HfP$_2$O$_6$F$_2$ [P-3m1]
functional: SevenNet-l3i5+D3(BJ) (machine-learned potential)
bulk modulus B$_0$: 37 GPa